First-principles data

crystal	space group	method	result
orthorhombic Ir2PdZn8	Cmmm	r²SCAN	mean Ir Bader volume 20.2 Å3; mean Pd Bader volume 18.8 Å3; mean Zn Bader volume 13.0 Å3
CaAu2GaSn	P4/nmm	r²SCAN	mean Ca Bader volume 15.1 Å3; mean Au Bader volume 27.8 Å3; mean Ga Bader volume 16.0 Å3; mean Sn Bader volume 24.3 Å3
orthorhombic Sc4NiPt3	Pmmm	r²SCAN	mean Sc Bader volume 10.3 Å3; mean Ni Bader volume 20.1 Å3; mean Pt Bader volume 25.6 Å3
orthorhombic Cs2HgS2	Pbam	r²SCAN+rVV10	mean Cs Bader volume 37.7 Å3; mean Hg Bader volume 35.5 Å3; mean S Bader volume 35.3 Å3
monoclinic Ti5C4O	C2/m	r²SCAN	mean Ti Bader volume 7.9 Å3; mean C Bader volume 12.6 Å3; mean O Bader volume 11.0 Å3
CaF2-type uranium dinitride	-	r²SCAN	mean U Bader volume 14.2 Å3; mean N Bader volume 11.1 Å3
orthorhombic Y3RuGa	Fmmm	r²SCAN	mean Y Bader volume 18.2 Å3; mean Ru Bader volume 31.8 Å3; mean Ga Bader volume 32.7 Å3
Rb2Cu2Cl5	Ima2	r²SCAN+U+rVV10	mean Rb Bader volume 26.1 Å3; mean Cu Bader volume 13.9 Å3; mean Cl Bader volume 30.0 Å3